With PBE+D3(BJ), we obtain for ordered MoS0.5Se1.5 (P-6m2) a computed VBM–CBM gap of 0.47 eV.
Calculations on 2H-AlN with GW (G₀W₀@PBE) yield a computed VBM–CBM gap of 5.79 eV. Measurements on it find a band gap of 6.2 eV (2H, direct).
Calculations on CaZn2P2 (P-3m1) with LDA yield a computed VBM–CBM gap of 0.65 eV.
With GGA-PBE, we obtain for TiCrO3 (R-3) a computed VBM–CBM gap of 0.00 eV.